{"formula": "Y2MoO5", "sg": "Pnma, orthorhombic", "xc": "Boltzmann equation in r2SCAN+U", "remark": "without scattering by spins", "ratio of the best direction's lattice thermal conductivity to the worst's at 300 K by the Boltzmann equation in r2SCAN+U": 1.38, "lattice thermal conductivity in its worst direction at 300 K by the Boltzmann equation in r2SCAN+U [W/(m K)]": 7.24, "mean lattice thermal conductivity in r2SCAN+U at 300 K [W/(m K)]": 8.26}
{"formula": "FeNiAs", "sg": "Pm", "xc": "r2SCAN, by a search for non-collinear orders", "net moment with spins free to turn [μB per formula unit]": 0.00}
{"formula": "tenorite (cupric oxide)", "experiment": "ordered moment = 0.6 μB (monoclinic, for Cu)", "xc": "r2SCAN+U", "largest atomic moment [μB]": 0.64, "magnetisation [T]": 0.00}
{"formula": "dysprosium pyrogermanate (Dy2Ge2O7)", "sg": "C2/m, monoclinic", "xc": "HSE", "density [g/cm³]": 6.24, "energy above competing phases [meV/atom]": -40}
{"formula": "MoCr4", "sg": "I4/m, tetragonal", "xc": "r²SCAN", "width of the hyperbolic range of photon energy [eV]": 0.00, "chroma C*": 1, "lightness L*": 80.4, "redness a*": 0.00, "yellowness b*": -1, "least plasma energy over polarisations [eV]": 3.19}
{"formula": "Gd2OsAg", "sg": "P4/mmm, tetragonal", "xc": "r²SCAN", "shear modulus [GPa]": 36, "Young's modulus [GPa]": 93}
{"formula": "Co2Ge", "sg": "Pnma", "xc": "GGA-PBEsol", "shear modulus [GPa]": 90, "Young's modulus [GPa]": 236}
{"formula": "PtCuGa4", "sg": "P4/mmm, tetragonal", "xc": "phonons alone in r2SCAN, at 300 K", "mean free path of electrons at 300 K in r2SCAN [nm]": 9.2}